First-principles data

At the r2SCAN level, Ni substituting for Au (Ni$_{Au}$) in Au$_2$In (I4/mmm) (1-in-18 replacement) shows a length of lattice vector a of 3.690 angstrom, a c-axis length of 8.410 angstrom, a mean dopant–neighbour distance over the 10 closest atoms of 2.846 angstrom and a relative change in volume per atom of -1.814 %.